At the LDA level, a (11-20)-oriented surface of rhombohedral AlNbC2 (R-3m) (9.3 Å slab) (remark: doubtful: it includes the strain energy of another functional's geometry) shows a surface energy per unit area of 3.0 J m-2.
According to HSE06, the (010) surface of RuCo2Ni2Al5 (Amm2) (4.0 Å film) has a magnetic moment of 0.5 μB per atom.
At the PBEsol level, orthorhombic SrSc2S4 (Cmcm) shows a conduction-band effective mass of 0.53 m₀.
At the r²SCAN level, a (001)-oriented surface of orthorhombic YPt2Ge (Pnma) (8.3 Å slab) shows a work function φ of 3.7 eV.
At the OFR2 level, orthorhombic Ca2PtAu (Amm2) shows a density of electronic states g(E) within roughly 0.4 eV on either side of the Fermi level of 0.374 states/eV per atom.
According to r²SCAN, Mo incorporated on the vanadium sublattice in orthorhombic vanadium monoselenide (Cmcm) (site fraction 1/16) has a total magnetic moment per cell of 1 μ_B and a maximum atom-resolved spin moment of 2.494 μ_B.
At the N12-SX level, a (001)-oriented surface of orthorhombic potassium cyanide (Pmmn) (15.8 Å slab) shows an E_vac − E_VBM of 7.4 eV.
At the r²SCAN+rVV10 level, a 2D sheet of trigonal Mn2NiO8 (P-3) (3 ML) shows a magnetic moment of 0.2 μB per atom.
At the PET-OMAD-S (machine-learned potential) level, monoclinic Ta5Nb2MoC8 (Pm) shows a Hill-averaged shear modulus GH of 135.0 GPa, a VRH-averaged elastic modulus E of 347.7 GPa, a highest Gamma-point phonon wavenumber of the calculated cell of 658.0 cm⁻¹, a ΔH_mix relative to Ta3NbC4 (Fmm2) and NbMo3C4 (Fmm2) of -6.121 meV per atom, a ν_VRH of 0.288 and a longitudinal wave velocity of the polycrystalline aggregate of 6.163 km s⁻¹.
According to PBEsol, a (110)-oriented surface of tetragonal AuCu4 (I4/m) (12.4 Å slab) has a density of electronic states g(E) within roughly 0.2 eV on either side of the Fermi level of 0.349 states/eV per atom.
According to PBEsol, a (100)-oriented surface of tetragonal MgAg2GeS4 (I-4) (5.6 Å slab) has a surface energy per unit area of 0.4 J m-2.
At the HSE06 level, a (010)-oriented surface of monoclinic Y6BiSe5 (C2/m) (18.4 Å slab) (remark: doubtful: it includes the strain energy of another functional's geometry) shows a surface energy per unit area of 0.9 J m-2.